Calculated properties

r²SCAN predicts that the Ga_{Si}-F_{i} associate in 4H-silicon carbide (most stable configuration of each charge state) (remark: the pair may not be bound; not checked against measurements) has a minimum eigenvalue of the elastic dipole tensor P(q = -2), electron chemical potential at the VBM (positive for a defect that expands the host) of 15.6 eV, an intermediate principal double-force moment of the defect (elastic dipole, positive = expansive), charge -2, Fermi level at the top of the valence band of 17.2 eV and an elastic dipole tensor, max. principal value (q = -2, E_F at VBM, > 0 for expansion) of 24.7 eV.